According to transition-state theory on r2SCAN+rVV10, the etch step (*Si)SiCl3 + Cl(g) → *Si• + SiCl4(g) (Cl• breaking the last Si-Si back bond; once the site has reacted with 2 Cl2) on Si0.5Ge0.5(100)-(2×1), with one Cl on each dimer atom (1.22 nm² cell) (remark: this method missed its lab check on barriers; includes the strain of a crowded layer; one random arrangement of the alloy; semilocal DFT tends to lower or remove radicals' barriers; without the halogen atom's spin-orbit coupling) has a log10 of the rate of crossing the barrier in s⁻¹ (from the gas at 1 Torr, per free site, 25 °C) of 2.8, a log10 of the rate of crossing the barrier in s⁻¹ (from the gas at 1 Torr, per free site, 250 °C) of 3.4 and a log10 of the rate of crossing the barrier in s⁻¹ (from the gas at 1 Torr, per free site, 600 °C) of 3.8.

At the transition-state theory on ωB97M-V//r2SCAN+rVV10 level, the reaction NH3(g) + H* → NH2* + H2(g) (exchange with a surface group; the molecule's H atom bonds to the surface group's H atom, and the rest of the molecule stays on the surface) at a surface Ga atom on GaN (10-10) surface, otherwise clean (1.32 nm² cell) (remark: not checked against measurements) shows a log10 of the rate of crossing the barrier in s⁻¹ (from the gas at 1 Torr, per free site, 700 °C) of 2.3, a log10 of the rate of crossing the barrier in s⁻¹ (from the gas at 1 Torr, per free site, 900 °C) of 2.5, a log10 of the rate of crossing the barrier in s⁻¹ (from the gas at 1 Torr, per free site, 1100 °C) of 2.8, a log10 of the rate constant of crossing the barrier in s⁻¹ (from the adsorbed state, 700 °C) of 4.9, a log10 of the rate constant of crossing the barrier in s⁻¹ (from the adsorbed state, 900 °C) of 6.5 and a log10 of the rate constant of crossing the barrier in s⁻¹ (from the adsorbed state, 1100 °C) of 7.7.

At the transition-state theory on ωB97M-V//r2SCAN+rVV10 level, the etch step (*O)3SiCl + H2O(g) → (*O)3Si(OH) + HCl(g) (H2O replacing Cl) on α-cristobalite SiO2(101) slab with a surface concentration of 4.9 Cl atoms per nm² (1.63 nm² cell) (remark: r2SCAN+rVV10 missed its lab check on barriers; a higher saddle may lie on the way) shows a log10 of the rate of crossing the barrier in s⁻¹ (from the gas at 1 Torr, per free site, 25 °C) of -9.1, a log10 of the rate of crossing the barrier in s⁻¹ (from the gas at 1 Torr, per free site, 250 °C) of -4.4, a log10 of the rate of crossing the barrier in s⁻¹ (from the gas at 1 Torr, per free site, 600 °C) of -1.7, a log10 of the rate constant of crossing the barrier in s⁻¹ (from the adsorbed state, 25 °C) of -3.6 and a log10 of the rate constant of crossing the barrier in s⁻¹ (from the adsorbed state, 250 °C) of 2.8.

At the transition-state theory on r2SCAN+rVV10 level, the ligand transfer F* + AlCl(CH3)2 → Cl* + AlF(CH3)2, which hands Cl to a top Al atom (originally bonded to 3 O and 3 F; already with 1 Cl in place of as many F) on fluorinated α-Al2O3(0001) with 15.3 F/nm² (1.37 nm² cell) (remark: this method missed its lab check on barriers; a lower path may exist; a surface atom is also pulled from its site; the products lie above the transition state) shows a log10 of the rate of crossing the barrier in s⁻¹ (from the gas at 1 Torr, per free site, 150 °C) of -13.0, a log10 of the rate of crossing the barrier in s⁻¹ (from the gas at 1 Torr, per free site, 250 °C) of -10.5, a log10 of the rate of crossing the barrier in s⁻¹ (from the gas at 1 Torr, per free site, 350 °C) of -8.8, a log10 of the rate constant of crossing the barrier in s⁻¹ (from the adsorbed state, 150 °C) of -5.0, a log10 of the rate constant of crossing the barrier in s⁻¹ (from the adsorbed state, 250 °C) of -1.8 and a log10 of the rate constant of crossing the barrier in s⁻¹ (from the adsorbed state, 350 °C) of 0.4.

According to transition-state theory on HSE06-D3(BJ)//r2SCAN+rVV10, the reaction SnCl2(g) + H* → SnHCl2* (insertion in a surface bond) at a surface Ge atom on H-covered Ge(110) (1.36 nm² cell) (remark: not checked against measurements) has a log10 of the rate of crossing the barrier in s⁻¹ (from the gas at 1 Torr, per free site, 300 °C) of -5.2, a log10 of the rate of crossing the barrier in s⁻¹ (from the gas at 1 Torr, per free site, 400 °C) of -4.2, a log10 of the rate of crossing the barrier in s⁻¹ (from the gas at 1 Torr, per free site, 500 °C) of -3.5, a log10 of the rate constant of crossing the barrier in s⁻¹ (from the adsorbed state, 300 °C) of -0.3, a log10 of the rate constant of crossing the barrier in s⁻¹ (from the adsorbed state, 400 °C) of 1.6 and a log10 of the rate constant of crossing the barrier in s⁻¹ (from the adsorbed state, 500 °C) of 3.1.

According to transition-state theory on RPBE//r2SCAN+rVV10, the reaction AsH3(g) + CH3* → AsH2* + CH4(g) (exchange with a surface group; the molecule's H atom bonds to the surface group's C atom, and the rest of the molecule stays on the surface) at a surface Al atom on AlAs (110) surface, otherwise clean (a neighbouring As bears H, 1.36 nm² cell) (remark: not checked against measurements; the barrier may be largely the molecule's release from another site) has a log10 of the rate of crossing the barrier in s⁻¹ (from the gas at 1 Torr, per free site, 400 °C) of -9.0, a log10 of the rate of crossing the barrier in s⁻¹ (from the gas at 1 Torr, per free site, 550 °C) of -7.0, a log10 of the rate of crossing the barrier in s⁻¹ (from the gas at 1 Torr, per free site, 700 °C) of -5.6, a log10 of the rate constant of crossing the barrier in s⁻¹ (from the adsorbed state, 400 °C) of -0.1 and a log10 of the rate constant of crossing the barrier in s⁻¹ (from the adsorbed state, 550 °C) of 2.1.

At the transition-state theory on rev-vdW-DF2//r2SCAN+rVV10 level, the reaction AsH3(g) → AsH2* + H* (dissociative adsorption; AsH2 goes to the Si atom and H to the Ge atom) at the two atoms of one dimer (bare Si and bare Ge) on clean Si0.75Ge0.25(001)-2×1, strained to the lattice of Si (−1.0%) (2.36 nm² cell) (remark: r2SCAN+rVV10 missed its lab check on barriers; one random arrangement of the alloy) shows a log10 of the rate of crossing the barrier in s⁻¹ (from the gas at 1 Torr, per free site, 400 °C) of 2.8, a log10 of the rate of crossing the barrier in s⁻¹ (from the gas at 1 Torr, per free site, 600 °C) of 2.8, a log10 of the rate of crossing the barrier in s⁻¹ (from the gas at 1 Torr, per free site, 800 °C) of 2.8, a log10 of the rate of crossing the barrier in s⁻¹ (from the gas at 1 Torr, per free site, 1000 °C) of 2.8, a log10 of the rate constant of crossing the barrier in s⁻¹ (from the adsorbed state, 400 °C) of 7.8 and a log10 of the rate constant of crossing the barrier in s⁻¹ (from the adsorbed state, 600 °C) of 8.9.

According to transition-state theory on RPBE//r2SCAN+rVV10, the etch step CH3F(g) → CH3 (on 1 O) + F (on 1 Sn) (CH3F breaking its C-F bond) on bare SnO2 rutile (110) (1.29 nm² cell) (remark: not checked against measurements; sensitive to the slab's thickness) has a log10 of the rate of crossing the barrier in s⁻¹ (from the gas at 1 Torr, per free site, 250 °C) of -11.0, a log10 of the rate of crossing the barrier in s⁻¹ (from the gas at 1 Torr, per free site, 600 °C) of -5.5, a log10 of the rate constant of crossing the barrier in s⁻¹ (from the adsorbed state, 25 °C) of -13.1 and a log10 of the rate constant of crossing the barrier in s⁻¹ (from the adsorbed state, 250 °C) of -2.5.